According to DD-RSH-CAM, a vanadium substitutional on Zr in Pb2ZrTiO6 (R3m, rhombohedral) has a nearest-neighbor V-O distance (charge state -2) of 2.11 Å, a displacement of V from the lattice site in charge state -2 of 0.13 Å, a nearest-neighbor V-O distance (charge state -3) of 2.10 Å and a displacement of V from the lattice site in charge state -3 of 0.13 Å.

According to DD-RSH-CAM, a vanadium substitutional on Zr in ZrO2 (Pca21, orthorhombic) has a nearest-neighbor V-O distance (charge state +1) of 1.64 Å, a displacement of V from the lattice site in charge state +1 of 0.21 Å, a nearest-neighbor V-O distance (charge state 0) of 1.71 Å, a displacement of V from the lattice site in charge state 0 of 0.27 Å, a nearest-neighbor V-O distance (charge state -1) of 2.02 Å and a displacement of V from the lattice site in charge state -1 of 0.12 Å.